formula & space group & theory & calculated band gap [eV] \\
\hline
tetragonal NaOH & #129 & HSE & 4.95 \\
rhombohedral Ba2AsCl & #166 & G0W0 with spin-orbit coupling & 2.14 \\
tetragonal BaSrO2 & #141 & HSE & 3.79 \\
dolomite-type MgCd(CO3)2 & #148 & HSE & 5.70 \\